Computed values

According to r2SCAN with HSE06 band edges, Si in an interstitial position in rhombohedral barium titanate (R3m) (remark: a lower state may be missing; a further charge may be stable) has a highest stable charge q of 4 e and a lowest stable charge state q of 1 e.
At the HSE06 level, Ag in an interstitial position in ordered GeSe0.25S0.75 (P-1) (ordered phase of the alloy) (remark: a lower state may be missing; this method missed its lab check) shows a highest stable charge q of 1 e and a lowest stable charge state q of -1 e.